monoclinic HfO2 in P21/c, Nb on Hf's site next to Sc on Hf's site, charge -1, spin 1/2, about C1 symmetry, nucleus: Hf with 7 O at 2.02 to 2.26 Å, 3.39 Å from the atom with the most spin
functional: HSE06
remark: hardly checked against measurements for such a metal; the isotropic part lacks core polarization
¹⁷⁷Hf Fermi contact hyperfine interaction: 25.0 MHz
dipolar ¹⁷⁷Hf hyperfine coupling constant T (A∥ = a$_{iso}$ + 2T): 0.54 MHz

Ti on Ga's site with added H near the interface of amorphous Al2O3 on β-Ga2O3(-201), β-Ga$_2$O$_3$, d = 2.3 Å from interface 1
functional: r²SCAN
remark: one site in one model; shallow levels aren't counted; its depth differs with its charge
equilibrium charge state for E$_F$ at E$_V$ of β-Ga$_2$O$_3$: 2 e
most stable charge state q with Fermi level at the conduction-band minimum of β-Ga$_2$O$_3$: 1 e

gas-phase oxidative addition Rh(EtCp) + CH3OH → RhH(CH3O)(EtCp)
functional: transition-state theory with Eckart tunneling on PBE0-D3(BJ)//ωB97X-D3(BJ)
remark: the same calculation in ωB97M-V missed its lab check on rates; needs a change of spin, so may be far slower; another path, which needs no crossing of spins, may set the rate; may be far slower at low pressure
log10 of the high-pressure-limit rate constant (cm³ molecule⁻¹ s⁻¹) for the singlet pathway at 100 °C: -15.9
log10 of the high-pressure-limit rate constant (cm³ molecule⁻¹ s⁻¹) for the singlet pathway at 200 °C: -15.9
log10 of the high-pressure-limit rate constant (cm³ molecule⁻¹ s⁻¹) for the singlet pathway at 300 °C: -15.8
log10 of the high-pressure-limit rate constant (cm³ molecule⁻¹ s⁻¹) for the singlet pathway at 400 °C: -15.8

Ni(CH2CHCH2)Cp adsorbed on Ni/Si-terminated NiSi(111) precovered with 4.3 I per nm², in-plane cell area 1.16 nm²
functional: rev-vdW-DF2
remark: this method missed its lab check on clean surfaces
E$_f$ vs. gas-phase Ni(CH2CHCH2)Cp: -0.85 eV

corundum (alumina), complex formed by a zinc-for-aluminum substitution and a zinc-for-aluminum substitution, charge +1, spin 3/2, about C1 symmetry, nucleus: Zn with 6 O at 1.92 to 2.14 Å, part of the defect, 2.05 Å from the atom with the most spin
functional: r2SCAN on HSE06 geometries
remark: the ground state is unsure
C$_Q$(⁶⁷Zn): 16.4 MHz
Voronoi atomic spin population ρ: 0.177 electrons

amorphous HfOF2, ligand transfer F* + Al(CH3)3 → CH3* + AlF(CH3)2, which hands CH3 to a top Hf atom (originally bonded to 6 F), 1.39 nm² cell
functional: HSE06-D3(BJ)//r2SCAN+rVV10
remark: r2SCAN+rVV10 missed its lab check on barriers; a higher saddle may lie on the way; a more strongly bound state lies off this path; one site of one small amorphous model; the barrier may be largely the molecule's release from another site
overall activation energy with desorption included, taken as the largest climb from any state to a later one: 1.97 eV

the aqueous oxidation of the Al-N bond of Al(OH)2(H2O)-NH2 (a cluster model of AlN) by H2O2, 3 further explicit waters, etchant at 1 mol/L, multistep oxidation
functional: B3LYP-D4/C-PCM
remark: this method missed its lab check; the metal has fewer neighbors than in many solids, so may react far more easily than its film; the metal may hold too few waters; ωB97M-V's barriers on metals are below measured ones
Gibbs free energy rise ΔG (25 °C, between the two barrier-defining points of ωB97M-V): 124.4 kJ mol⁻¹

reactant complex (RC) for the abstraction Ga(CH$_3$)$_3$(g) + Br(g) → Ga(CH$_2$)(CH$_3$)$_2$(g) + HBr(g), spin multiplicity 2
functional: ωB97X-D3(BJ)
molar entropy at 298 K and 1 bar referenced to the isolated reactants: -97.5 J/(mol K)
d(Ga–Br) of the additional bond between the reactants: 2.33 Å
Mayer bond index of the additional Ga–Br bond joining the two reactants: 0.96
total Hirshfeld charge of the reactant 1 fragment: 0.28 e
summed atomic spin populations Σρ_spin of the reactant 1 fragment: 0.96

layered hexagonal (held flat) GaN with Zn on 16.7% of the cation sites and Zr on 16.7% of the cation sites, clamped to the wurtzite phase's (0001) plane at -2% biaxial strain, one quasi-random Ga32Zn8Zr8N48 cell
functional: PBEsol
remark: not checked against measurements
ΔE vs. wurtzite film: 433.8 meV per formula unit

GaN(10$\bar{1}$0) with NH$_2$ and H coadsorbed one per site on all first-layer Ga and N atoms respectively, band of the rock of CH3 bonded to Si (mixed with the antisymmetric Si-C stretch of CH3 bonded to Si; the 2nd highest in wavenumber of 3 such; 2 modes per cell) at the reacting site after the step N-H* + SiMe3(NMe2) → N-SiMe3* + HNMe2, in-plane cell area of 1.0 nm²
functional: rev-vdW-DF2
remark: not checked against measurements; the product may have lower forms
integrated IR absorption intensity per cell, polarised along the surface normal: 3.6 km/mol

pentatitanium trisilicide (Ti$_5$Si$_3$) in #193, V_Si–Cl complex
functional: RPBE on rescaled r2SCAN geometries
remark: not checked against measurements
log10 of the vacancy-to-host-atom ratio at which half of the chlorine is trapped at 100 °C: -12.3
log10 of the vacancy-to-host-atom ratio at which half of the chlorine is trapped at 400 °C: -7.4
log10 of the vacancy-to-host-atom ratio at which half of the chlorine is trapped at 800 °C: -5.2

bare Ir(111), Cl atom (bonded to W, and to Ir of the surface; one of 4 alike) of intact adsorbed WCl6, coverage 0.98 per nm²
functional: r2SCAN ΔSCF on r2SCAN+rVV10 geometries
remark: not checked against measurements; at best metastable, as a reacted form is lower
Cl 2p3/2 binding energy shift relative to Cl bonded to W in gas-phase WCl$_6$ (work function of the adsorbate-free surface added): -2.00 eV
Cl 2p3/2 BE shift, initial-state part (adsorbate-free surface WF added, reference: Cl bonded to W in gas-phase WCl$_6$): 0.28 eV
Cl 2p3/2 BE shift due to final-state effects, referenced to Cl bound to W in WCl$_6$ vapor (WF of the adsorbate-free surface added to the BE): -2.28 eV